DFT results

Within r2SCAN, monoclinic Hf5 N6 Sc1 in C2/m is found to have a real part ε_1 of the complex permittivity for 633 nm light of -14 and an Im(ε) at 633 nm of 1.3. Within r2SCAN, tetragonal Ba2 Ga4 Pd3 Sn1 in P-4m2 is found to have a real part ε_1 of the complex permittivity for 633 nm light of -9.7 and an Im(ε) at 633 nm of 18. orthorhombic Al5 La3 in Cmcm was studied in r2SCAN, where its real part ε_1 of the complex permittivity for 633 nm light equals 0.78 and its Im(ε) at 633 nm equals 20. Within r2SCAN, rhombohedral Ir2 Ru1 Sc4 in R-3m is found to have a real part ε_1 of the complex permittivity for 633 nm light of -1.1 and an Im(ε) at 633 nm of 13. tetragonal Cu1 Pd2 Zr2 in P4/mbm was studied in r2SCAN, where its real part ε_1 of the complex permittivity for 633 nm light equals 0.77 and its Im(ε) at 633 nm equals 17. orthorhombic C1 Ge1 Sn1 Y4 in Cmcm was studied in r2SCAN, where its real part ε_1 of the complex permittivity for 633 nm light equals 8.1 and its Im(ε) at 633 nm equals 18. Within r2SCAN, tetragonal Cu1 Ti1 Zn6 in P4/mmm is found to have a real part ε_1 of the complex permittivity for 633 nm light of -3.0 and an Im(ε) at 633 nm of 27. Within r2SCAN, tetragonal Ag6 Sc1 Si2 in P4/mmm is found to have a real part ε_1 of the complex permittivity for 633 nm light of -4.9 and an Im(ε) at 633 nm of 12. Mg3Rh4Ga in P4/mmm was studied in r2SCAN, where its real part ε_1 of the complex permittivity for 633 nm light equals -3.2 and its Im(ε) at 633 nm equals 14. hexagonal Ba1 Ga4 Ni6 in P-6m2 was studied in r2SCAN, where its real part ε_1 of the complex permittivity for 633 nm light equals -4.9 and its Im(ε) at 633 nm equals 18. rhombohedral Th2 Zn17 in R-3m was studied in r2SCAN, where its real part ε_1 of the complex permittivity for 633 nm light equals -6.1 and its Im(ε) at 633 nm equals 39. Within r2SCAN, rhombohedral Ba1 Ni2 Zn1 in R-3m is found to have a real part ε_1 of the complex permittivity for 633 nm light of -1.1 and an Im(ε) at 633 nm of 14. Within r2SCAN, hexagonal Al1 C2 Sn1 Ti4 in P-6m2 is found to have a real part ε_1 of the complex permittivity for 633 nm light of 4.4 and an Im(ε) at 633 nm of 18. monoclinic Ag1 Cu1 Se1 in C2/m was studied in r2SCAN, where its real part ε_1 of the complex permittivity for 633 nm light equals 7.6 and its Im(ε) at 633 nm equals 5.4. orthorhombic Nb1 V1 W6 in Cmmm was studied in r2SCAN, where its real part ε_1 of the complex permittivity for 633 nm light equals -2.4 and its Im(ε) at 633 nm equals 25. CaPdBi in F-43m was studied in r2SCAN+rVV10, where its real part ε_1 of the complex permittivity for 633 nm light equals 3.0 and its Im(ε) at 633 nm equals 1.7.